formula & symmetry & functional & result \\
\hline
Pr3Ni4Ge4 & Immm & r2SCAN & ħΩ_p 3.7 eV; Fermi velocity vF (rms) 0.36 ×10⁶ m/s; logarithmic average phonon frequency ω_log 12 meV; λ-weighted rms phonon frequency √⟨ω²⟩ 15 meV; λ⟨ω²⟩ 140 meV²; λ-weighted median phonon energy 13 meV \\
hexagonal HfPtAl & P-62m & r2SCAN & ħΩ_p 3.5 eV; Fermi velocity vF (rms) 0.34 ×10⁶ m/s; logarithmic average phonon frequency ω_log 12 meV; λ-weighted rms phonon frequency √⟨ω²⟩ 16 meV; λ⟨ω²⟩ 180 meV²; λ-weighted median phonon energy 12 meV \\
orthorhombic HoZn2 & Imma & r2SCAN & ħΩ_p 4.3 eV; Fermi velocity vF (rms) 0.52 ×10⁶ m/s; spin-summed density of states at the Fermi energy 0.49 per eV per atom; EPC constant λ 0.45; transport EPC parameter 0.48; λtr-weighted median phonon energy 11 meV \\
tetragonal YTiNi & P4/nmm & r2SCAN & ħΩ_p 3.3 eV; Fermi velocity vF (rms) 0.28 ×10⁶ m/s; logarithmic average phonon frequency ω_log 15 meV; λ-weighted rms phonon frequency √⟨ω²⟩ 19 meV; λ⟨ω²⟩ 170 meV²; λ-weighted median phonon energy 16 meV \\
hexagonal WCoP2 & P63/mmc & PBEsol + SOC & ħΩ_p 4.4 eV; Fermi velocity vF (rms) 0.45 ×10⁶ m/s; logarithmic average phonon frequency ω_log 21 meV; λ-weighted rms phonon frequency √⟨ω²⟩ 28 meV; λ⟨ω²⟩ 340 meV²; λ-weighted median phonon energy 18 meV \\
orthorhombic Sc3P2 & Pnma & r2SCAN & plasma frequency along the a axis 1.4 eV; plasma frequency along the b axis 2.8 eV; c-axis plasma frequency 1.4 eV \\
hexagonal Y3PdAl3Si2 & P-62m & r2SCAN & plasma frequency along the a axis 3.3 eV; c-axis plasma frequency 2.7 eV \\
cubic Li15Pd4 & I-43d & r2SCAN & ħΩ_p 3.1 eV; Fermi velocity vF (rms) 0.45 ×10⁶ m/s; spin-summed density of states at the Fermi energy 0.30 per eV per atom; EPC constant λ 0.28; transport EPC parameter 0.29; λtr-weighted median phonon energy 22 meV \\